DFT results

compound, method, remark, highest optical phonon frequency at Γ [cm⁻¹]
wurtzite-derived ZnSiN2, HSE06, without LO-TO splitting, 959